Simulation summary

formula; symmetry; system; functional; remark; surface energy per unit area [J m-2]
Cu3GaIr4Os2Ta2S16; I-42m; (112) surface; r²SCAN; may be polar; 0.9
Sm16AsS15; Pmmm; (130) surface; r²SCAN; -; 0.9
cubic Mn22PdB6; Fm-3m, cubic; (100) slab; r²SCAN; -; 2.3
trigonal NaAlTe2; P3121, trigonal; (10-10) slab; r²SCAN; -; 0.3
orthorhombic Y12MnCo4Pb; Immm, orthorhombic; (010) slab; r²SCAN; perhaps lowered by a distortion; 1.2
orthorhombic InGaSnGe2Te; Pmma, orthorhombic; (010) slab; r2SCAN+rVV10; -; 0.7
cubic Mn2TiGe; Fm-3m, cubic; (111) slab; r2SCAN+rVV10; -; 2.1
orthorhombic CsGeI3; P212121, orthorhombic; (110) slab; r²SCAN; -; 0.1
tetragonal Hf2Ni9Ge; P4/mmm, tetragonal; (100) slab, spin-unpolarized; r²SCAN; -; 2.5
tetragonal Rb2SCl4; I4/mmm, tetragonal; (211) slab; r2SCAN+rVV10; -; 0.2
hexagonal Zr3Rh2In3; P-62m, hexagonal; (10-10) slab; r²SCAN; -; 1.5
Sc2Mn3Ni; R-3m; (10-14) surface; r²SCAN; -; 1.8
K2Sn2Se3; P213; (201) surface; r2SCAN+rVV10; -; 0.3
YNi2Al3; P6/mmm; (21-30) surface, no spin; r²SCAN; -; 1.8
tetradymite-type Sb2Te2Se; -; (0001) slab; r2SCAN+D4; -; 0.1
orthorhombic TlNiO3; Pnma, orthorhombic; (100) slab; r²SCAN; -; 1.2